First-principles data

Crystal, Space group, Method, Remark, Calculated bandgap energy [eV]
Cu2CdGeO4, C2/c, HSE06 hybrid DFT, -, 1.78
monoclinic Ca1 Sc2 Te4, "P2/m, #10", HSE06 with spin-orbit coupling, -, 0.54
triclinic F27 H24 Mg8 N6 Ru1 Tl3, "P1, #1", HSE06 hybrid DFT, -, 4.14
cubic B3 Li1 N6 Sr4, "Im-3m, #229", HSE06 hybrid DFT, -, 3.25
trigonal Al1 Be4 C2 N1, "P3m1, #156", HSE06 hybrid DFT, -, 1.90
monoclinic Be4 N4 Zr1, "C2/c, #15", HSE06 hybrid DFT, -, 2.87
monoclinic As7 Mg16 N24 Re1, "Pm, #6", DD-r2SCANH with spin-orbit coupling, -, 2.76
rhombohedral H2 O6 Sc4 Se1, "R-3m, #166", G0W0 with spin-orbit coupling, -, 2.83
tetragonal Ag4 Ga3 Mg8 Se16 Tl1, "P-4m2, #115", HSEsol, -, 2.08
tetragonal As1 Ca2, "I4/mmm, #139", r2SCAN+rVV10, -, 0.00
tetragonal Be2 Cu1 Ga1 Te4, "I-4, #82", HSE06 hybrid DFT, -, 1.62
cubic Na1 S2 Tb1, "Fd-3m, #227", r2SCAN meta-GGA, 4f levels left out, 2.46